When usovite-type Ba2CaCoF14Fe2 is calculated with r2SCAN+U shifted to the HSE06 gap, the long-wavelength refractive index is 1.56, the high-frequency relative permittivity is 2.44, the n at 589 nm is 1.58, the birefringence in the long-wavelength limit is 0.003, the double refraction for 589 nm light is 0.003 and the Abbe no. is 51.

When Cl6MnU [P-31c, trigonal] is calculated with r2SCAN+U+rVV10 shifted to the HSE06 gap, the long-wavelength refractive index is 1.78, the high-frequency relative permittivity is 3.18, the n at 589 nm is 1.82, the birefringence in the long-wavelength limit is 0.052, the double refraction for 589 nm light is 0.060 and the Abbe no. is 32.

When C26H24N2O4 [P-1, triclinic] is calculated with r2SCAN+rVV10 shifted to the HSE06 gap, the long-wavelength refractive index is 1.78, the high-frequency relative permittivity is 3.16, the n at 589 nm is 1.82, the birefringence in the long-wavelength limit is 0.425, the double refraction for 589 nm light is 0.472 and the Abbe no. is 24.

We ran r2SCAN+U shifted to the HSE06 gap on Ti15VO24 [P1] and found that its long-wavelength refractive index is 2.57, its high-frequency relative permittivity is 6.61, its n at 589 nm is 3.20, its birefringence in the long-wavelength limit is 0.137, its double refraction for 589 nm light is 0.601 and its direct absorption onset at α = 1 μm⁻¹ is 1.70 eV.

When BrF8Na2 [C2/m, monoclinic] is calculated with r2SCAN shifted to the HSE06 gap, the long-wavelength refractive index is 1.64, the high-frequency relative permittivity is 2.69, the n at 589 nm is 1.68, the birefringence in the long-wavelength limit is 0.170, the double refraction for 589 nm light is 0.207 and the Abbe no. is 20.

We ran r2SCAN shifted to the HSE06 gap on UO2(IO3)2 [P21/c] and found that its long-wavelength refractive index is 1.98, its high-frequency relative permittivity is 3.91, its n at 589 nm is 2.03, its birefringence in the long-wavelength limit is 0.166, its double refraction for 589 nm light is 0.188 and its Abbe no. is 27.

We ran r2SCAN shifted to the HSE06 gap + spin-orbit coupling on BiLiSe2 [R-3m, rhombohedral] and found that its long-wavelength refractive index is 3.65, its high-frequency relative permittivity is 13.3, its n at 589 nm is 4.34, its birefringence in the long-wavelength limit is 0.211, its double refraction for 589 nm light is 0.085 and its direct absorption onset at α = 1 μm⁻¹ is 0.99 eV.

When CoGeF6 [R-3] is calculated with r2SCAN+U shifted to the HSE06 gap, the long-wavelength refractive index is 1.48, the high-frequency relative permittivity is 2.19, the n at 589 nm is 1.49, the birefringence in the long-wavelength limit is 0.002, the double refraction for 589 nm light is 0.001 and the Abbe no. is 80.